DFT-LDA run on Au2Al2SSe3 (space group C2) finished: theoretical smallest direct gap = 1.993 eV
GW (G0W0@r2SCAN) run on Li2HgSnSeTe3 (space group Cm), +2.4% uniaxial strain along [010] finished: theoretical smallest direct gap = 1.378 eV
PET-OMAD-S (machine-learned potential) run on CoGaGe (space group F-43m) finished: volume = 14.4 Å³/atom
PET-OMAD-S (machine-learned potential) run on Li4BaAs2 (space group R-3m) (remark: without LO-TO splitting) finished: top optical phonon = 400 cm-1